First-principles data

PET-OMAD-S (machine-learned potential) run on orthorhombic HgZn2S2Se in Imm2 finished: volume = 22.0 Å³ per atom
PBE+D3(BJ) run on Sb4S3Se3 in P21/m finished: volume = 24.9 Å³ per atom
SevenNet-l3i5 (machine-learned potential) run on trigonal niobium vanadium carbide NbVC in P3m1 finished: volume = 12.8 Å³ per atom
GGA-PBE run on rhombohedral ordered CdS0.6Se0.4 in R3m finished: volume = 27.5 Å³ per atom
PET-MAD-S 1.6 (machine-learned potential) run on cubic sodium silver selenide Na5Ag3Se4 in P-43m finished: volume = 23.7 Å³ per atom
PET-OMat-S (machine-learned potential) run on rhombohedral ordered Ga0.8Al0.2P in R3m finished: volume = 20.9 Å³ per atom
SevenNet-0 (machine-learned potential) run on ThCr2Si2-type ScCo2Si2 finished: volume = 13.7 Å³ per atom
GGA-PBE run on rhombohedral ordered In1.5Al0.5O3 in R3 finished: volume = 12.2 Å³ per atom